PBEsol predicts that K2MgH4 (I4/mmm) (under biaxial strain of +3.6% in the (001) plane, other dimensions fixed) has an energy relative to the unstrained cell of 7.229 meV/atom and a mean in-plane stress, positive in tension of 1.930 GPa.